DFT results

PBEsol0 gives ilmenite NiO3Ti in R-3, #148 (remark: not the ground state) a largest local magnetic moment (spin contribution) of 1.703 μ_B. Measurements on it find an ordered moment of 2.2 μB (trigonal, for Ni, 4.2 K).
LDA gives YIn3AlN5 in Imm2 an electron effective mass of 0.10 m0.